First-principles data

| Crystal | System | Method | Remark | ¹⁷O NMR quadrupolar coupling parameter C_Q [MHz] |
|---|---|---|---|---|
| glassy InGaZnO4 | O atom (bonded to 1 In and 2 Ga; 2.97 Å from the defect) at an O vacancy (charge +2; the missing O was bonded to 1 In, 1 Ga and 1 Zn; nearest metals Ga at 2.1 Å, Zn at 2.1 Å, In at 2.5 Å, Ga at 3.0 Å and Zn at 3.4 Å) | HSE06 on r2SCAN geometries | such values missed their lab check; a learned potential made the glass | 5.65 |